formula  case  functional  remark  thermodynamic threshold (T = 0 K) [eV]
the gas-phase dissociative ionization e⁻ + CHClBr2 → CClBr2⁺ + H + 2 e⁻  -  CCSD(T)//ωB97X-D3(BJ)  -  11.87
gas-phase dissociative ionization e⁻ + AlMePh → AlPh + CH3⁺ + 2 e⁻  -  r²SCAN-D4//ωB97X-D3(BJ)  not checked against measurements  12.17
gas-phase negative ion formation via e⁻ + NiOF → NiF + O⁻  -  ωB97M-V//ωB97X-D3(BJ)  not checked against measurements; unsure, as CCSD(T) disagrees  2.20
the gas-phase dissociative electron attachment e⁻ + InCl2(OH2) → InCl2⁻ + H2O  -  PBE0-D3(BJ)//ωB97X-D3(BJ)  not checked against measurements  -2.62
the gas-phase dissociative ionization e⁻ + Si(iBu)Cl3 → Si(iBu)Cl2⁺ + Cl + 2 e⁻  -  r²SCAN-D4//ωB97X-D3(BJ)  not checked against measurements  11.65
gas-phase dissociative ionization e⁻ + GaHMe → GaH⁺ + CH3 + 2 e⁻  -  B2GP-PLYP-D3(BJ)//ωB97X-D3(BJ)  not checked against measurements  9.81
electron-induced heterolytic cleavage RuO₂I → RuO₂⁺ + I⁻ in the gas phase  -  PBE0-D3(BJ)//ωB97X-D3(BJ)  not checked against measurements  9.28
the gas-phase dissociative ionization e⁻ + ZnEt(iPr) → Zn(iPr)⁺ + C2H5 + 2 e⁻  -  B2GP-PLYP-D3(BJ)//ωB97X-D3(BJ)  not checked against measurements  9.35
gas-phase dissociative ionization e⁻ + Rh(NMe2)2 → Rh(NMe2) + NMe2⁺ + 2 e⁻  -  r²SCAN-D4//ωB97X-D3(BJ)  not checked against measurements; a ground state's spin is unsure; the ion is taken intact, though it has a lower isomer  11.35
electron-induced heterolytic cleavage B₂Cl₄ → BCl₂BCl⁺ + Cl⁻ in the gas phase  parent molecule: diboron tetrachloride  PBE0-D3(BJ)//ωB97X-D3(BJ)  not checked against measurements  8.83
gas-phase ion-pair formation e⁻ + GaMe2(NHMe) → GaMe(NHMe)⁺ + CH3⁻ + e⁻  -  B2GP-PLYP-D3(BJ)//ωB97X-D3(BJ)  not checked against measurements  9.39
electron-induced heterolytic cleavage MoO₂Br₂ → MoOBr₂⁺ + O⁻ in the gas phase  -  ωB97M-V//ωB97X-D3(BJ)  not checked against measurements  13.38
gas-phase ion-pair formation e⁻ + AlMe2(CH2Ph) → AlMe2⁺ + CH2Ph⁻ + e⁻  -  ωB97M-V//ωB97X-D3(BJ)  not checked against measurements  8.27
gas-phase ion-pair formation e⁻ + LaMe2(OH) → LaMe(OH)⁺ + CH3⁻ + e⁻  -  B2GP-PLYP-D3(BJ)//ωB97X-D3(BJ)  not checked against measurements  7.72
gas-phase dissociative ionization e⁻ + EtC≡CEt → CH3CH2CCCH2CH2 + H⁺ + 2 e⁻  parent molecule: 3-hexyne  ωB97M-V//ωB97X-D3(BJ)  -  17.77
the gas-phase dissociative electron attachment e⁻ + SbH2Br → SbHBr⁻ + H  -  CCSD(T)//ωB97X-D3(BJ)  not checked against measurements  0.96
the gas-phase dissociative ionization e⁻ + Hf(SiMe3)(OMe)3 → Hf(OMe)3⁺ + SiMe3 + 2 e⁻  -  PBE0-D3(BJ)//ωB97X-D3(BJ)  not checked against measurements  8.69
gas-phase dissociative ionization e⁻ + NEt2 → CH3CH2NCH2⁺ + CH3 + 2 e⁻  parent molecule: diethylaminyl radical  PBE0-D3(BJ)//ωB97X-D3(BJ)  not checked against measurements  9.84
gas-phase dissociative electron attachment e⁻ + Zr(OMe)4(CO) → Zr(OMe)3(CO) + OCH3⁻  -  ωB97M-V//ωB97X-D3(BJ)  not checked against measurements  2.97
gas-phase ion-pair formation e⁻ + Sr(C5Me5) → Sr⁺ + C5Me5⁻ + e⁻  -  PBE0-D3(BJ)//ωB97X-D3(BJ)  not checked against measurements  7.07
the gas-phase dissociative ionization e⁻ + SnCl3Br → SnCl2Br + Cl⁺ + 2 e⁻  -  B2GP-PLYP-D3(BJ)//ωB97X-D3(BJ)  not checked against measurements  16.35
electron-induced heterolytic cleavage TaOF₃ → TaOF₂⁺ + F⁻ in the gas phase  -  ωB97M-V//ωB97X-D3(BJ)  not checked against measurements  12.20
the gas-phase ion-pair formation e⁻ + GeF3Br → GeF3⁺ + Br⁻ + e⁻  -  CCSD(T)//ωB97X-D3(BJ)  not checked against measurements  10.23
the gas-phase dissociative electron attachment e⁻ + SiBr(NMe2) → Si(NMe2)⁻ + Br  -  r²SCAN-D4//ωB97X-D3(BJ)  not checked against measurements; a ground state's spin is unsure  3.51